Crystal; Symmetry; Case; experimental value; Functional; Result
ScZr7; P-6m2; spin-orbit: if heavy; -; phonons alone in r²SCAN, at 300 K; "resistivity due to electron-phonon scattering at 300 K 42.24 μΩ cm; electron mean free path λ at 300 K (r2SCAN, with any SOC correction) 4.7 nm"
Sr2Ni5Zn5; Cmmm; spin-orbit: if heavy; -; phonons alone in r²SCAN, at 300 K; "resistivity due to electron-phonon scattering at 300 K 20.42 μΩ cm; electron mean free path λ at 300 K (r2SCAN, with any SOC correction) 8.4 nm"
Ca4RhIn; F-43m; spin-orbit: if heavy; -; phonons alone in r²SCAN, at 300 K; "resistivity due to electron-phonon scattering at 300 K 84.87 μΩ cm; electron mean free path λ at 300 K (r2SCAN, with any SOC correction) 4.9 nm"
Heusler Co2MnSi; Fm-3m; -; resistivity = 21.7 μΩ cm (full-Heusler, 300 K, given as conductivity); phonons alone in PBEsol, with the spins held in order, at 300 K; "resistivity due to electron-phonon scattering at 300 K 10.57 μΩ cm; electron mean free path due to electron-phonon scattering at 300 K 12.8 nm"
HfTaN; P3m1; spin-orbit: if heavy; -; the Boltzmann equation for a metal (on r²SCAN's electron-phonon coupling, with PBEsol's spin-orbit correction); "resistivity due to electron-phonon scattering at 300 K 21.64 μΩ cm; r2SCAN electron-phonon resistivity at 300 K in the lowest-resistivity direction, including any SOC correction 15.60 μΩ cm; ρ_max/ρ_min over directions (r2SCAN, SOC-corrected where applicable) 1.72; electron mean free path λ at 300 K (r2SCAN, with any SOC correction) 13.8 nm; τ_Drude (300 K, r2SCAN, SOC-corrected where applicable) 20.1 fs; 300 K resistivity of 8-nm-wide square nanowires from r2SCAN, corrected for spin-orbit interaction where applicable 42.3 μΩ cm"
Sr4Zn3Si5; P6_3/mmc; spin-orbit: if heavy; -; phonons alone in r²SCAN, at 300 K; "resistivity due to electron-phonon scattering at 300 K 89.99 μΩ cm; electron mean free path λ at 300 K (r2SCAN, with any SOC correction) 5.8 nm"
L12 LaPd3; Pm-3m; spin-orbit: if heavy; -; phonons alone in r²SCAN, at 300 K; "resistivity due to electron-phonon scattering at 300 K 7.87 μΩ cm; electron mean free path λ at 300 K (r2SCAN, with any SOC correction) 24.8 nm"
Th5As4Te; R-3m; spin-orbit: if heavy; -; the Boltzmann equation for a metal (on r²SCAN's electron-phonon coupling, with PBEsol's spin-orbit correction); "resistivity due to electron-phonon scattering at 300 K 36.87 μΩ cm; r2SCAN electron-phonon resistivity at 300 K in the lowest-resistivity direction, including any SOC correction 31.48 μΩ cm; ρ_max/ρ_min over directions (r2SCAN, SOC-corrected where applicable) 1.78; electron mean free path λ at 300 K (r2SCAN, with any SOC correction) 5.9 nm; τ_Drude (300 K, r2SCAN, SOC-corrected where applicable) 10.5 fs; 300 K resistivity of 8-nm-wide square nanowires from r2SCAN, corrected for spin-orbit interaction where applicable 52.0 μΩ cm"
Y2InGa2; P4/mbm; spin-orbit: if heavy; -; phonons alone in r²SCAN, at 300 K; "resistivity due to electron-phonon scattering at 300 K 48.70 μΩ cm; electron mean free path λ at 300 K (r2SCAN, with any SOC correction) 4.4 nm"
TaNbC2; R-3m; spin-orbit: if heavy; -; the Boltzmann equation for a metal (on r²SCAN's electron-phonon coupling, with PBEsol's spin-orbit correction); "resistivity due to electron-phonon scattering at 300 K 23.18 μΩ cm; r2SCAN electron-phonon resistivity at 300 K in the lowest-resistivity direction, including any SOC correction 22.24 μΩ cm; ρ_max/ρ_min over directions (r2SCAN, SOC-corrected where applicable) 1.14; electron mean free path λ at 300 K (r2SCAN, with any SOC correction) 3.6 nm; τ_Drude (300 K, r2SCAN, SOC-corrected where applicable) 4.0 fs; 300 K resistivity of 8-nm-wide square nanowires from r2SCAN, corrected for spin-orbit interaction where applicable 31.6 μΩ cm"
Sc2NiPt; Fm-3m; spin-orbit: if heavy; -; the Boltzmann equation for a metal (on r²SCAN's electron-phonon coupling, with PBEsol's spin-orbit correction); "resistivity due to electron-phonon scattering at 300 K 17.40 μΩ cm; r2SCAN electron-phonon resistivity at 300 K in the lowest-resistivity direction, including any SOC correction 17.40 μΩ cm; ρ_max/ρ_min over directions (r2SCAN, SOC-corrected where applicable) 1.00; electron mean free path λ at 300 K (r2SCAN, with any SOC correction) 5.8 nm; τ_Drude (300 K, r2SCAN, SOC-corrected where applicable) 9.0 fs; 300 K resistivity of 8-nm-wide square nanowires from r2SCAN, corrected for spin-orbit interaction where applicable 24.4 μΩ cm"
Fe7Ni2; C2/m; -; -; phonons alone in PBEsol, with the spins held in order, at 300 K; "resistivity due to electron-phonon scattering at 300 K 7.44 μΩ cm; electron mean free path due to electron-phonon scattering at 300 K 23.8 nm"